Calculated properties

formula & space group & system & functional & remark & result \\
\hline
LaAg5 & F-43m & neutral lanthanum antisite on the silver site (La_Ag) (16-fold site), supercell of 24 atoms & r2SCAN & - & average outward displacement of the defect's nearest neighbors 0.037 Å; largest displacement of a host atom 0.121 Å \\
Ga2AlNAs2 & Cm & (010) surface plane, film thickness 5.6 Å & r2SCAN & - & surface energy per unit area 0.78 J m⁻² \\
V5Cr & Cmmm & (100) surface plane, film thickness 6.2 Å & HSE06 & - & theoretical E_gap 0.00 eV \\
K2HgTe2 & C2/m & (010) surface plane, film thickness 14.1 Å & HISS & - & ionisation energy 5.41 eV \\
ordered TaSi1.5Ge0.5 & Amm2 & - & SCAN+rVV10 & doubtful: it includes the strain energy of another functional's geometry & formation energy from the elements -0.31 eV per atom \\
SnSb2Te4 & R-3m & Cd substituting for Sb, 1 in 8 & r2SCAN+rVV10 & - & substitutional energy -0.52 eV \\
Hf2GeAs3 & P-4m2 & neutral arsenic vacancy (V_As) (8-fold site), 24-atom supercell, elemental reference states & r2SCAN & - & E_f 1.46 eV \\
ordered GeTe0.25Se0.75 & Pm-3m & - & rev-vdW-DF2 & - & elastic-constant Debye temperature TD 318.3 K \\
ordered Sc2AgZn0.5Cd0.5 & C2/m & - & r2SCAN & - & average distance d_avg from Zn to the 14 nearest atoms 3.164 Å; average distance d_avg from Cd to the 14 nearest atoms 3.165 Å \\
TaAu5 & Amm2 & - & PET-OMAD-S (machine-learned potential) & - & cell volume per atom 16.9 Å³ per atom \\
VRh2Pt & Ama2 & (100) surface plane, film thickness 6.5 Å & HISS & - & work function φ 5.07 eV \\
ordered Sr0.25Ca0.75Cu & P3m1 & (11-20) surface plane, film thickness 8.3 Å & PBEsol & - & surface energy per unit area 0.81 J m⁻² \\
Mn2AlSi & P4/mmm & (110) surface plane, film thickness 6.1 Å & HSE06 & - & theoretical E_gap 0.00 eV \\
Ta5Ru & C2/m & (110) surface plane, film thickness 9.2 Å & MACE-MPA-0 (machine-learned potential) & - & surface energy per unit area 2.80 J m⁻² \\
NbW2Mo4 & Fmmm & (110) surface plane, film thickness 6.4 Å & PBEsol & - & density of states N(E) averaged over approximately EF ± 0.2 eV 0.982 states/eV per atom \\
ZrW2Cr2MoN6 & P312 & - & r2SCAN & - & density of states N(E) averaged over approximately EF ± 0.4 eV 0.543 states/eV per atom \\